DFT results

crystal, symmetry, case, method, remark, ionization potential (IP) [eV], experimental value
SnSb2Te4, R-3m, "freestanding sheet, 1-layer slab", r²SCAN+rVV10, -, 5.1, -
GeSi3(11-20) surface, P3m1, 15.6 Å layer with hydrogen surface passivation, PBE, -, 4.4, -
BiSbTe3, P21/m, "sheet, 2 layers", HSE06@PBE, -, 4.9, -
MoSeTe, P3m1, "freestanding sheet, 2-layer slab", LDA, doubtful, 5.5, -
AlN(110) surface, F-43m, t_film = 9.3 Å, BLYP, -, 5.3, "AlN (P63mc): ionisation energy = 9.5 eV (air-exposed epitaxial film, unchanged after sputter and anneal, synchrotron ARUPS)"
ZrO2, -, "slab cut parallel to the (100) plane, thickness t ≈ 8 Å", PBE0@PBE, -, 9.0, -
3R-MoSe2, R3m, "sheet, 2 layers", optB88-vdW, doubtful, 5.3, -
low quartz (SiO2), -, "(0001) surface, t_film = 9.2 Å", PBE+D3(BJ), -, 8.5, SiO2 (amorphous): ionisation energy = 9.4 eV
HfZrS4, C2/m, "sheet, 2 layers", PBE+D3(BJ), -, 6.3, -
rutile-type MgH2(100) surface, -, t_film = 11.2 Å, r²SCAN+D3(BJ)-ATM, -, 6.4, -
diamond-cubic Ge, Fd-3m, "(001) surface, 5.7 Å film, hydrogen-capped", PBEsol, -, 5.1, -
CdCl2-type MgCl2, -, "freestanding sheet, 1-layer slab", PBE+D3(BJ), -, 8.2, -
HfZr2S6, -, freestanding sheet, PBE, -, 6.3, -
LaYO3(11-20) surface, P3m1, t_film = 7.6 Å, PBEsol, -, 4.2, -
BaFe2PAs, I4mm, "(100) surface, 3.9 Å film", PBE, doubtful, 4.2, -
InGaN2(11-20) surface, R3m, t_film = 6.8 Å, PBE, -, 5.4, -
pseudobrookite-type MgTi2O5(001) surface, -, t_film = 9.9 Å, LDA, -, 6.4, -
GeSb2Se2Te2, R3m, "freestanding sheet, 1-layer slab", rSCAN, doubtful, 6.0, -
InSbSeTe2, R3m, "freestanding sheet, 2-layer slab", PBE+D3(BJ), -, 5.2, -
In3AlGa2S3Se3, Cm, "freestanding sheet, 1-layer slab", PBE0@PBE, doubtful, 6.5, -
RbAgHfTe3(010) surface, P21/m, t_film = 8.3 Å, PBE, -, 4.6, -
HfNbO4(001) surface, P21/c, t_film = 10.6 Å, BLYP, -, 3.4, -
α-quartz BeF2(0001) surface, -, t_film = 12.2 Å, r2SCAN, -, 10.2, -
GaBi, -, "(110) film, about 9 Å thick, with As for the outermost Bi", PBE, -, 4.4, -